Simulation summary

Compound  System  Functional  Remark  Mean energy of the Tl s level in the conduction band (above the valence band edge) [eV]  Bottom of the Tl s level in the conduction band (above the valence band edge) [eV]  Top of the Tl s level in the conduction band (above the valence band edge) [eV]  Filling of the Tl s level in the conduction band [%]  Share on Tl of the Tl s level in the conduction band [%]
beta-Ga2O3 (C2/m) containing 3.2×10²¹ thallium atoms per cubic centimeter in place of 8.33% of its gallium atoms  periodic array of neutral dopants, site beside 6 O, at the undoped r2SCAN lattice, site symmetry m, no spin-orbit coupling  r²SCAN  not checked against measurements  4.39  3.88  4.68  0.0  38